compound & space group & method & result \\
\hline
NaBa3Sm3Si6O20 & Ama2 & r2SCAN shifted to the HSE06 gap & static index of refraction (electronic only) 1.68; ion-clamped dielectric constant 2.82; optical constant n at 589 nm 1.70; long-wavelength refractive-index anisotropy 0.011; optical anisotropy Δn (589 nm) 0.012; Abbe value 62 \\
Li6ZnF8 & Fm-3m & r2SCAN shifted to the HSE06 gap & static index of refraction (electronic only) 1.40; ion-clamped dielectric constant 1.97; optical constant n at 589 nm 1.41; Abbe value 120; optical absorption edge at 1 μm⁻¹ (direct transitions only) 9.96 eV; calculated onset–gap separation (E_onset − E_gap) 1.28 eV \\
Co3Mn5O16 & Cm & r2SCAN+U shifted to the HSE06 gap & static index of refraction (electronic only) 2.71; ion-clamped dielectric constant 7.35; optical constant n at 589 nm 2.96; long-wavelength refractive-index anisotropy 0.146; optical anisotropy Δn (589 nm) 0.187; optical absorption edge at 1 μm⁻¹ (direct transitions only) 2.80 eV \\
Ag3InF6 & R-3c & r2SCAN shifted to the HSE06 gap & static index of refraction (electronic only) 1.62; ion-clamped dielectric constant 2.64; optical constant n at 589 nm 1.65; long-wavelength refractive-index anisotropy 0.003; optical anisotropy Δn (589 nm) 0.008; Abbe value 31 \\
NaCuCdF6 & P-31c & r2SCAN shifted to the HSE06 gap & static index of refraction (electronic only) 1.57; ion-clamped dielectric constant 2.47; optical constant n at 589 nm 1.61; long-wavelength refractive-index anisotropy 0.050; optical anisotropy Δn (589 nm) 0.058; Abbe value 22 \\
CsTl2ClF2 & P21/m & r2SCAN+rVV10 shifted to the HSE06 gap & static index of refraction (electronic only) 1.88; ion-clamped dielectric constant 3.55; optical constant n at 589 nm 1.95; long-wavelength refractive-index anisotropy 0.078; optical anisotropy Δn (589 nm) 0.098; Abbe value 19 \\
NaAlUO5 & C2/c & r2SCAN shifted to the HSE06 gap + spin-orbit coupling & static index of refraction (electronic only) 1.88; ion-clamped dielectric constant 3.52; optical constant n at 589 nm 1.92; long-wavelength refractive-index anisotropy 0.053; optical anisotropy Δn (589 nm) 0.066; Abbe value 24 \\
MnSn2I6 & P-31m & r2SCAN+U+rVV10 shifted to the HSE06 gap & static index of refraction (electronic only) 2.49; ion-clamped dielectric constant 6.21; optical constant n at 589 nm 2.72; long-wavelength refractive-index anisotropy 0.121; optical anisotropy Δn (589 nm) 0.176; optical absorption edge at 1 μm⁻¹ (direct transitions only) 3.00 eV \\
orthorhombic copper cadmium germanium selenide & - & r2SCAN shifted to the HSE06 gap & static index of refraction (electronic only) 2.99; ion-clamped dielectric constant 8.92; optical constant n at 589 nm 3.34; long-wavelength refractive-index anisotropy 0.149; optical anisotropy Δn (589 nm) 0.502; optical absorption edge at 1 μm⁻¹ (direct transitions only) 1.00 eV \\
dicalcium cuprate & Immm & r2SCAN shifted to the HSE06 gap & static index of refraction (electronic only) 2.11; ion-clamped dielectric constant 4.44; optical constant n at 589 nm 2.23; long-wavelength refractive-index anisotropy 0.593; optical anisotropy Δn (589 nm) 0.810; optical absorption edge at 1 μm⁻¹ (direct transitions only) 3.68 eV \\
TbEr(PO4)2 & I-4m2 & r2SCAN shifted to the HSE06 gap & static index of refraction (electronic only) 1.73; ion-clamped dielectric constant 3.01; optical constant n at 589 nm 1.75; long-wavelength refractive-index anisotropy 0.072; optical anisotropy Δn (589 nm) 0.074; Abbe value 74 \\
K3Lu(BO3)2 & Pnnm & r2SCAN shifted to the HSE06 gap & static index of refraction (electronic only) 1.64; ion-clamped dielectric constant 2.68; optical constant n at 589 nm 1.65; long-wavelength refractive-index anisotropy 0.034; optical anisotropy Δn (589 nm) 0.035; Abbe value 59 \\